Computed values

Crystal, Case, Method, Remark, Calculated mean energy of the lowest dopant-induced gap band relative to the valence-band maximum [eV], "Calculated bottom of the lowest-lying impurity band within the bandgap, relative to the VBM [eV]", Calculated maximum energy of the lowest defect band in the gap above the valence band edge [eV], Occupation of the lowest impurity band in the band gap [%], Ge-projected weight of the lowest gap impurity band [%], Weight on Ge neighbor sites of the lowest-lying impurity band in the gap [%]
MgZnO2 in space group Pmc2₁ doped to 1.3×10²¹ cm⁻³ with Ge on the Zn sublattice (6.25% of sites), "chemically ordered alloy, neutral supercell dopants, host r2SCAN lattice constants, m site symmetry, SOC neglected", TASK on r2SCAN geometries, "not checked against measurements; another form is close in energy, and other methods may prefer it", 0.23, 0.13, 0.29, 100, 8, 21